Calculated properties

1. CSiSn (No. 164): MACE-MPA-0 (machine-learned potential) lowest zone-centre optic mode frequency (negative when imaginary) 59.55 1/cm
2. titanium tantalum gold carbide (TiTaAuC) (No. 160): DFT (PBEsol) θD from the mean sound velocity 340.0 K
3. Ni-Au compound Ni₂Au (No. 139): DFT (r2SCAN) lowest zone-centre optic mode frequency (negative when imaginary) 116.3 1/cm
4. B₄BiP₂Sb (No. 115): HISS B0 137 GPa
5. CGe₂Si₄Sn (No. 8), (001) in-plane biaxial strain of -3%: PET-OMat-S (machine-learned potential) average volume per atom 19 Å^3/atom
6. AlCu₂InPd₂Ti₂ (No. 115): hybrid DFT (HSE06) formation energy per atom -0.6 eV atom⁻¹
7. C₃MoNTi₃ (No. 160): DFT (PBEsol) lowest zone-centre optic mode frequency (negative when imaginary) 140.6 1/cm
8. hafnium germanide (HfGe) (No. 62): hybrid DFT (HSE06) formation energy per atom -0.7 eV atom⁻¹